DFT results

DFT-HSE06 run on anatase O2Ti, substitutional yttrium impurity at the titanium site adjacent to a substitutional magnesium impurity at the titanium site (YTi–MgTi) (remark: the host may rearrange around Mg_Ti–Y_Ti(0)) finished: association energy (energy released on pairing) for neutral defects = 0.92 eV